Calculated properties

the gas-phase abstraction Si2H6 + Br → SiH3SiH2 + HBr; r2SCAN-D4 on a saddle from the learned potential OrbMol-v2 (remark: not checked against measurements; DFT didn't confirm this saddle); doublet transition-state energy without ZPE, relative to the free reactants: -37.4 kJ mol⁻¹
gas-phase ligand exchange MoH2Cp2 + Al(CH3)3 → MoH2(CH3)Cp + Al(CH3)2Cp; PBE0-D3(BJ) on a saddle from the learned potential OrbMol-v2 (remark: not checked against measurements; DFT didn't confirm this saddle); electronic energy of the transition structure in step 1 of the 2-step singlet mechanism referenced to the isolated reactants: 203.0 kJ mol⁻¹
ligand redistribution TiI4(g) + Al(CH3)3(g) → Ti(CH3)I3(g) + Al(CH3)2I(g); ωB97M-V on a saddle from the learned potential OrbMol-v2 (remark: not checked against measurements; DFT didn't confirm this saddle); electronic energy of the transition structure in step 2 of the 2-step singlet mechanism referenced to the isolated reactants: -30.1 kJ mol⁻¹
formation of RuH2(C6H6) from Ru(C6H6) and H2 by gas-phase oxidative addition; PBE0-D3(BJ) on a saddle from the learned potential OrbMol-v2 (remark: not checked against measurements; DFT didn't confirm this saddle); relative electronic energy ΔE of the singlet TS (separated reactants as zero): 31.1 kJ mol⁻¹; transition-state electronic energy relative to the separated reactants (triplet path, step 1 of 2): -9.6 kJ/mol
the gas-phase silylation MoBr4 + Si2H6 → Mo(SiH3)Br3 + SiH3Br; PW6B95-D3(BJ) on a saddle from the learned potential OrbMol-v2 (remark: not checked against measurements; DFT didn't confirm this saddle); transition-state electronic energy relative to the separated reactants (triplet path): 69.5 kJ/mol
addition reaction MoO2I2 + NH3 → Mo(NH2O)(OH)I2 in the gas phase; PW6B95-D3(BJ) on a saddle from the learned potential OrbMol-v2 (remark: not checked against measurements; DFT didn't confirm this saddle); relative electronic energy ΔE of the singlet TS (separated reactants as zero): 348.4 kJ mol⁻¹
the gas-phase ligand exchange WOCl4 + AlI3 → WOCl3I + AlClI2; ωB97M-V on a saddle from the learned potential OrbMol-v2 (remark: not checked against measurements; DFT didn't confirm this saddle); relative electronic energy ΔE of the singlet TS (separated reactants as zero): -19.9 kJ mol⁻¹
ligand redistribution SnCl4(g) + AlI3(g) → SnCl3I(g) + AlClI2(g); ωB97M-V on a saddle from the learned potential OrbMol-v2 (remark: not checked against measurements; DFT didn't confirm this saddle); relative electronic energy ΔE of the singlet TS (separated reactants as zero): -35.6 kJ mol⁻¹
NbCl5 + Al(N(CH3)2)3 → Nb(N(CH3)2)Cl4 + Al(N(CH3)2)2Cl (ligand exchange, gas phase); r2SCAN-D4 on a saddle from the learned potential OrbMol-v2 (remark: not checked against measurements; DFT didn't confirm this saddle); electronic energy of the transition structure in step 2 of the 2-step singlet mechanism referenced to the isolated reactants: -84.6 kJ mol⁻¹
the gas-phase oxygen transfer Co(CO)2(NO) + N2O → CoO(CO)2(NO) + N2; PBE0-D3(BJ) on a saddle from the learned potential OrbMol-v2 (remark: not checked against measurements; DFT didn't confirm this saddle; spin-contaminated); relative electronic energy ΔE of the singlet TS (separated reactants as zero): 175.5 kJ mol⁻¹; transition-state electronic energy relative to the separated reactants (triplet path, step 2 of 2): 108.0 kJ/mol
ligand redistribution RuOF4(g) + AlCl3(g) → RuOClF3(g) + AlCl2F(g); r2SCAN-D4 on a saddle from the learned potential OrbMol-v2 (remark: not checked against measurements; DFT didn't confirm this saddle); electronic energy of the transition structure in step 1 of the 2-step singlet mechanism referenced to the isolated reactants: -82.2 kJ mol⁻¹
bimolecular gas-phase insertion step SiH2 + NiCl2 → Ni(SiH2Cl)Cl; PBE0-D3(BJ) on a saddle from the learned potential OrbMol-v2 (remark: not checked against measurements; DFT didn't confirm this saddle); relative electronic energy ΔE of the singlet TS (separated reactants as zero): 51.7 kJ mol⁻¹